{"compound": "BaCa2O12SrTi4", "space_group": "I4/mmm, No. 139", "method": "DFT-r2SCAN", "remark": "doubtful: the cell and its end members may not have kept one structure", "mixing energy relative to BaCaTi2O6 and SrCaTi2O6 in the P4/mmm structure [meV atom⁻¹]": 2.542}